DFT results

crystal, case, theory, remark, stable charge state across the a-Si₃N₄ band gap [e]
an N dangling bond (backed by two Si) with added H near the interface of SiO2 on Si3N4 (model 2), 1.6 Å into the amorphous Si3N4 from interface 2, hybrid DFT (HSE06), one site in one model; shallow levels aren't counted; a lower structure may be missing, 0.00